Formula; System; Functional; Remark; Result
2H-AlN; complex of aluminum-site boron and aluminum-site beryllium, charge -1; r²SCAN; -; "atoms-in-molecules (AIM) charge of one nitrogen atom 3.2 Å from the defect's center -2.39 e; atoms-in-molecules (AIM) charge of one aluminum atom 3.3 Å from the defect's center 2.39 e; 2-atom average of the Al net atomic charge (Bader) at 3.4 Å from the defect center 2.40 e; 2-atom average of the N net atomic charge (Bader) at 3.5 Å from the defect center -2.40 e; atoms-in-molecules (AIM) charge of one aluminum atom 4.0 Å from the defect's center 2.39 e"
pristine (0001) facet of β-phase Si3N4; "surface N atom (bonded to H and 2 Si; 0.3 Å below the adsorbate-free surface's top heavy atom) beside reacted iPrOH (split into C3H7O (on Si) and H (on N)), coverage 0.67 per nm²"; r2SCAN on r2SCAN+rVV10 geometries; "the surface is metastable, as it has a lower form; other products may be lower"; "initial-state Bader charge of N (no core hole) -1.97 e; Bader charge on core-ionised N, counting the hole's positive charge -1.54 e"